DFT results

Compound; System; Theory; Remark; Total energy minus that of the AbBcA BcAaB stacking [meV per unit cell]; d_int (distance between the layers' facing atomic planes) [Å]
bilayer of α-In2Se3-type Ga2Te3 (fourfold side up) on α-In2Se3-type Ga2Te3 (fourfold side down) with its upper layer shifted 5/6 of the cell's long diagonal from AbBcA AbCcA stacking; sites lettered from the bottom, anions in capitals, AbBcA BcAaB is at 1/3; r2SCAN+rVV10; "not checked against measurements; a layer's own planes slip at some shifts, so it may keep its form only by symmetry"; 44.68; 3.566